DFT results

* bare Mo(110) slab, reaction MoO2Cl2 → MoO2Cl* + Cl* at a full inhibitor layer of methanesulfonic acid (bound by MeSO3H → CH3SO3* + ½ H2; 5.9 per nm²), less one molecule per cell,, 1.54 nm² cell, gas at 10 Pa: transition-state theory on rev-vdW-DF2//r2SCAN+rVV10 (remark: not checked against measurements; its electronic state is in doubt; the inhibitors move aside, over an unknown barrier; the reference layer relaxed to a lower form; with estimated vibrations) Arrhenius activation energy of the reaction from the adsorbed state (400 °C) 0.74 eV, log10 of the rate constant of the reaction from the adsorbed state in s⁻¹ (400 °C) 7.7, log10 of the reverse rate constant in s⁻¹ (400 °C) 12.5, log10 of the forward rate per site in s⁻¹, ignoring the reverse reaction (400 °C) 1.3
* Ir(111) (clean surface), C atom (in CH3; bonded to 3 H, and to 2 Ir of the surface) of reacted BMe3 (split into C2H6B (on Ir) and CH3 (on Ir)), coverage 0.98 per nm²: RPBE ΔSCF on r2SCAN+rVV10 geometries (remark: not checked against measurements; other products may be lower) core-level C 1s binding-energy shift (relative to C bonded to 3 H and B in gaseous BMe3, after adding the adsorbate-free surface's work function) -0.48 eV
* α-quartz SiO2, C_O, net spin 1 μB at charge -1 and 0 μB at charge -2: DD-r2SCAN (remark: such values missed their lab check) relaxation energy (charge -1, from the geometry of charge -2) 1.97 eV, relaxation energy (charge -2, from the geometry of charge -1) 2.36 eV
* ligand substitution [Co(C2H8N2)(H2O)4]²⁺ + C2H8N2 ⇄ [Co(C2H8N2)2(H2O)2]²⁺ + 2 H2O in aqueous medium, ligand, in any protonation state: ethylenediamine: r2SCAN-D4/SMD//B3LYP-D4 with no outer waters (remark: the same calculation in ωB97M-V/SMD missed its lab check; the method's mean absolute error on like measurements is 8.8 log units) log10 of the binding constant at 25 °C 9.7
* vacancy of Se beside a vacancy of Se across the layer in free-standing monolayer 2H-WSe2: r2SCAN+rVV10 (remark: not checked against measurements) formation energy when neutral (from solid Se) 5.27 eV, formation energy when neutral (W-rich) 3.65 eV, formation energy when neutral (Se-rich) 5.27 eV
* layer of C adatoms on the Si-terminated (112) surface of tetragonal WSi2, 1.24 nm² cell: rev-vdW-DF2 (remark: not checked against measurements; the surface itself rearranges) mean formation energy per adsorbate (2.4 per nm², against CH4(g) and H2(g)) 2.10 eV, mean formation energy per adsorbate (8.0 per nm², against CH4(g) and H2(g)) 2.14 eV, mean formation energy per adsorbate (8.8 per nm², against CH4(g) and H2(g)) 2.21 eV, mean formation energy per adsorbate (9.6 per nm², against CH4(g) and H2(g)) 2.42 eV
* beta-Si3N4 [P6_3/m], Ge_Si, in its lowest form at each charge: r²SCAN (remark: not checked against measurements) lowest principal value of the elastic dipole (positive if it expands the crystal) (charge -2, Fermi level at the valence band top) 4.4 eV, middle principal value of the elastic dipole (positive if it expands the crystal) (charge -2, Fermi level at the valence band top) 5.5 eV, highest principal value of the elastic dipole (positive if it expands the crystal) (charge -2, Fermi level at the valence band top) 21.4 eV
* a-Al2O3 with an OH site density of 7.2 sites/nm², reaction O-H* + Si3H8 → O-SiH2(SiH3)* + SiH4, 1.11 nm² cell, gas at 10 Pa: transition-state theory on r2SCAN+rVV10 (remark: this method missed its lab check on sticking probabilities; a higher saddle may lie on the way; includes a surface proton's move; one patch of a glass that a learned potential made; other bonds change too; the slab has a lower form; with estimated vibrations) log10 of the net rate per site in s⁻¹, ignoring competing reactions (150 °C) -4.9, log10 of the net rate per site in s⁻¹, ignoring competing reactions (250 °C) -4.3, log10 of the net rate per site in s⁻¹, ignoring competing reactions (350 °C) -3.8, log10 of the net rate per site in s⁻¹, ignoring competing reactions (450 °C) -3.5
* isolated B⁰–Ir⁰ atom pair, lowest electronic state found, spin-unrestricted: scalar-relativistic Hartree-Fock (remark: unlike r2SCAN's) net number of unpaired spins (0.2 Å apart) 2, net number of unpaired spins (0.25 Å apart) 2, net number of unpaired spins (0.3 Å apart) 2, net number of unpaired spins (0.9 Å apart) 2, net number of unpaired spins (1.4 Å apart) 2
* unsupported (0001) nanosheet of 6 cation layers taken from the wurtzite polymorph of AlN (P6_3mc), 2×2 cell, with 2 × (F⁻ added on the positive face and H⁺ added on the negative face) per 33 Å² cell: HSE06 on r2SCAN+rVV10 geometries (remark: this method missed its lab check; sensitive to the arrangement of H; the k-mesh can miss a band edge) ionisation energy (from the bulk band edge, polarization's positive face) 8.38 eV, ionisation energy (from the bulk band edge, polarization's negative face) 7.88 eV
* Si(100)-(2×1), with one Cl on each dimer atom, etch step (*Ge)(*Si)(*SiCl)SiCl + HCl(g) → (*Ge)(*SiCl)SiCl2 + *SiH (HCl breaking the Si-Si back bond; Ge in place of one of the site's Si neighbours), 1.18 nm² cell: r2SCAN+rVV10 (remark: its k-points omit Γ, so the gap may be too wide) calculated gap of the thin slab with its surface states (before the step) 1.51 eV, calculated gap of the thin slab with its surface states (at the transition state) 1.51 eV, calculated gap of the thin slab with its surface states (with the products adsorbed) 1.60 eV
* gas-phase reaction AlMe2Cl(thf) → AlMe2Cl + THF, thf: tetrahydrofuran: CCSD(T)//PBE0-D3(BJ) bond dissociation enthalpy at 298 K 117.7 kJ/mol
* non-defect In-O bond near the interface of a-InGaZnO4 covered by a-Al2O3, 3.3 Å into the amorphous InGaZnO4 from interface 2, total charge 0, reaction: In-O + H2 → In-H + H-O: r2SCAN + harmonic transition-state theory (remark: one path at one site in one model; may include a change elsewhere in the stack; the products have a lower arrangement; only H's modes are counted, with one too many at the saddle; no tunnelling; not checked against measurements) kinetic isotope effect on the reverse rate, hydrogen over deuterium (at 125 °C) 1.3, kinetic isotope effect on the reverse rate, hydrogen over deuterium (at 400 °C) 1.1
* gaseous SbO2Cl, name: chlorodioxoantimony: ωB97X-D3(BJ) Sb-O distance (center to ligand) 1.783 Å, Sb-Cl distance 2.285 Å, Cl-Sb-O angle 111 degrees, O-Sb-O angle 138 degrees
* the reaction Ru(PhEt)* → Ru(cyclo[C(CH2CH2)CHCHCHCHCH])* + H* on Ru(10-15), PhEt: ethylbenzene: harmonic transition-state theory on rev-vdW-DF2 (remark: this method missed its lab check on barriers) log10 of the forward rate constant in s⁻¹ (200 °C) 9.3, log10 of the forward rate constant in s⁻¹ (300 °C) 9.9, log10 of the forward rate constant in s⁻¹ (400 °C) 10.3, log10 of the backward rate constant in s⁻¹ (300 °C, per site at unit coverages) 6.3
* amorphous Ga-Zn oxide (Ga:Zn = 1:1), O atom (bonded to 2 Ga and 1 Zn; 2.96 Å from the defect) (the higher in coupling of 2 such) at an O vacancy holding one H (charge +1; as H on metal; the missing O was bonded to 1 Ga and 3 Zn; nearest metals Zn at 1.7 Å, Zn at 1.8 Å, Zn at 2.6 Å, Ga at 3.2 Å and Ga at 3.2 Å): r²SCAN (remark: such values missed their lab check; a learned potential made the glass; includes a lasting rearrangement of the glass) quadrupole coupling C_Q of ¹⁷O 5.26 MHz, field-gradient asymmetry η 0.55